Compound, Symmetry, Theory, Result
intermetallic Co7Ga, #225, DFT-r2SCAN, dNN(Co–Co) 2.51 Å; NN Co–Ga separation 2.51 Å
Sr2RhPaO6, Fm-3m, DFT-r2SCAN, NN Rh–O separation 2.01 Å; NN Pa–O separation 2.14 Å; NN Sr–O separation 2.93 Å
lanthanum platinum aluminum silicide (La2Pt4Al3Si), #115, DFT-r2SCAN, NN Pt–Al separation 2.51 Å; NN Pt–Si separation 2.51 Å; NN La–Pt separation 3.29 Å
Mo3Fe, Cmmm, DFT-r2SCAN, NN Mo–Fe separation 2.62 Å; dNN(Mo–Mo) 2.67 Å
lanthanum aluminum telluride (La6AlTe5), #12, r2SCAN+rVV10, NN La–Al separation 3.12 Å; NN La–Te separation 3.23 Å
La6Ge2Bi3Te, #12, r2SCAN+rVV10, NN La–Ge separation 3.09 Å; NN La–Bi separation 3.22 Å; NN La–Te separation 3.26 Å
cesium thallium mercury chloride (CsTlHg2Cl6), #15, r2SCAN+rVV10, NN Hg–Cl separation 2.35 Å; NN Tl–Cl separation 3.09 Å; NN Cs–Cl separation 3.37 Å
intermetallic ZrIr6Ga5, #65, DFT-r2SCAN, NN Ir–Ga separation 2.58 Å; NN Zr–Ir separation 2.74 Å
LaAu2Si2, I4/mmm, DFT-r2SCAN, dNN(Si–Si) 2.37 Å; NN Au–Si separation 2.58 Å; NN La–Si separation 3.31 Å
intermetallic YSc2Zr, #12, DFT-r2SCAN, dNN(Zr–Zr) 2.84 Å; NN Sc–Zr separation 3.09 Å; NN Y–Zr separation 3.16 Å
nickel silicide (Ni3Si4), #166, DFT-r2SCAN, NN Ni–Si separation 2.26 Å; dNN(Ni–Ni) 2.35 Å
Rb3PaGe2Te6, #12, r2SCAN+rVV10, NN Pa–Te separation 3.01 Å; NN Ge–Te separation 3.03 Å; NN Rb–Te separation 3.62 Å